Simulation summary

crystal, case, functional, remark, result
CHCHCCHCH on Al-terminated NiAl(100), -, rev-vdW-DF2, -, net Bader charge on the adsorbate -3.14 e; work function change on adsorption (one adsorbate per 1.0 nm²) -0.43 eV; highest harmonic wavenumber of the adsorbate 2978 cm-1
"Ca+Sn co-substituted AlN in the zinc blende structure (cation site fractions: Ca 4.17%, Sn 4.17%)", "stress-free, one quasi-random Al44Ca2Sn2N48 cell", r²SCAN+rVV10, -, volume per cation site 21.63 Å³
conversion of adsorbed HCOOH to adsorbed CHOH plus adsorbed oxygen on Ru(0001) covered beforehand by 1.3 COD per nm², "1.59 nm² cell, cod: 1,5-cyclooctadiene", rev-vdW-DF2, this method missed its lab check on clean surfaces' barriers; any barrier to entering the layer is left out, energy of the transition state relative to the gas-phase reactant -0.12 eV
"single hydrogen atom at an oxygen vacancy site in amorphous Al-Sn-Zn oxide, cation ratio Al:Sn:Zn = 1:2:4", -, HSE06 hybrid DFT, a learned potential made the glass; not checked against measurements, "standard deviation over sites of the lowest single-hop barrier (charge +1, from H on metal to a hydroxyl) 0.36 eV; standard deviation over sites of the lowest single-hop barrier (charge +1, H moves among the metals) 0.67 eV"
β-gallia, "Li–vacancy defect pair (Li_Ga–v_O), charge -2, on the O site with 3 Ga at 1.84 to 1.94 Å and the Ga site with 6 O at 1.94 to 2.07 Å, atom: Li with 5 O at 1.95 to 2.22 Å, part of the defect", PBEsol ΔSCF on r²SCAN geometries, "such values missed their lab check, which had only other elements", core-level Li 1s binding-energy shift (relative to Li on Ga's site at charge -2) 0.30 eV
c-elemental silicon, "Au–S defect pair (Au_Si–S_Si), net spin 2 μB at charge +1 and 1 μB at charge 0", r2SCAN meta-GGA, the spin is unsure; this method missed its lab check, transition level above valence band (+1/0) 0.34 eV; transition level below conduction band (+1/0) 0.44 eV
3C-gallium(III) phosphide, "Pd atom occupying a Ga lattice site, charge 0, spin 3/2, about Td symmetry, nucleus: P with 4 Ga at 2.36 to 2.37 Å, 5.94 Å from the atom with the most spin, mean of 12 alike", PBEsol on HSE06 geometries, the ground state is unsure; the isotropic part lacks core polarization; in a test radical the isotropic part was over 25% off the all-electron value, isotropic ³¹P hyperfine coupling a 15.4 MHz; axial ³¹P hyperfine coupling b (A∥ = a + 2b) 4.24 MHz
RhO(CH2CHCH2)* dissociation to Rh(CH2CHCH2)* + O* at the (100) surface of rhodium, -, rev-vdW-DF2, this method missed its lab check, activation barrier from the adsorbed reactant 0.21 eV